Simulation summary

charge-compensated La/Ge co-doped polar orthorhombic ZrO2 (Pca2_1) with La on 6.25% and Ge on 3.12% of cation sites and vacancies on 1.56% of O sites, fully relaxed, single Zr29La2GeO63 SQS by GGA-PBEsol (remark: not checked against measurements) -> mean optical dielectric constant 5.42
Y-doped rutile TiO2 with 1 Y replacing Ti and 1 interstitial Li per 8 formula units, lowest-energy configuration found, relaxed to zero stress, space group P1, parent rutile axes with a ≤ b by GGA-PBEsol (remark: not checked against measurements; undoped rutile TiO2 comes out much too soft; includes local shifts around the defects) -> average polar displacement of Ti along a 0.045 angstrom, average Ti polar off-centering along b 0.065 angstrom, mean Ti polar displacement ⟨u_c⟩ 0.020 angstrom
pristine W(110), reaction [C2H3O2]* + AlMe3 → Me* + [C2H3O2]AlMe2* (AlMe3 = trimethylaluminium) at a full inhibitor layer of acetic acid (bound by AcOH → C2H3O2* + ½ H2; 7.4 per nm²), at a gas pressure of 10 Pa, in a 1.48 nm² simulation cell by transition-state theory on optB88-vdW//r2SCAN+rVV10 (remark: not checked against measurements; from a constrained structure, not a true saddle; the product can fall back, so it assumes a further step that takes 1 s; the top may be a constrained point on the way into the layer; with estimated vibrations) -> log10 of the site-normalized net reaction rate in s⁻¹ at 150 °C, with competing channels neglected -22.5, log10 of the site-normalized net reaction rate in s⁻¹ at 250 °C, with competing channels neglected -20.8, log10 of the site-normalized net reaction rate in s⁻¹ at 350 °C, with competing channels neglected -19.8
gas-phase dissociation InMe(tBu) → InMe + tBu by r2SCAN-D4//ωB97X-D3(BJ) (remark: not checked against measurements) -> bond dissociation energy at 0 K 0.60 eV
titanium monosilicide (TiSi) (No. 62), (110) surface plane, outer planes as cut: Ti/Ti/Si/Si at depths of 0.0/0.5/0.9/1.2 Å, axes: 6.5 × 3.6 × 5.0 Å by rev-vdW-DF2 (remark: not checked against measurements) -> E_vac − E_F 3.67 eV
isolated system of one neutral nitrogen atom and one neutral selenium atom, zero of energy at infinitely separated atoms, lowest electronic state obtained by scalar-relativistic ωB97M-V (remark: not checked against measurements) -> energy relative to the separated atoms at R = 0.9 Å 62.38 eV, energy relative to the separated atoms at R = 1 Å 34.44 eV, energy relative to the separated atoms at R = 1.1 Å 17.37 eV, energy relative to the separated atoms at R = 1.2 Å 7.254 eV, energy relative to the separated atoms at R = 1.3 Å 1.478 eV, energy relative to the separated atoms at R = 1.4 Å -1.626 eV
Al7InN8 (No. 8), Sn_In defect, ordered alloy by r²SCAN -> minimum Sn–N interatomic distance in charge state +1 2.03 angstrom, magnitude of the Sn displacement from its lattice site for defect charge +1 0.02 angstrom
RuOBr⁻ + O dissociation channel of electron attachment to an isolated RuO2Br molecule by CCSD(T)//ωB97X-D3(BJ) (remark: not checked against measurements; a large triples correction) -> 0 K thermochemical threshold energy 2.70 eV